hexagonal Y3HgGa5 (space group #189), without spin polarization by r²SCAN → E_f -0.69 eV/atom
hexagonal Hf6Hg2Se (space group #189) by HSE → theoretical band-gap energy 0.00 eV